Computed values

| crystal | space group | system | method | work function φ [eV] |
|---|---|---|---|---|
| orthorhombic ZnRb₂Ge | Cmcm | (010) surface, 19.6 Å film | r²SCAN | 2.46 |
| rhombohedral Zn₆NiIrBa₂ | R-3m | (11-20) surface, 13.2 Å film | HSE | 3.14 |
| orthorhombic InTi₄ | Immm | (010) surface, 7.8 Å film | BLYP | 3.45 |
| GaNi₂Mg | - | film, in (110) orientation,, about 8 Å thick, with In for the outermost Ga | LDA | 4.11 |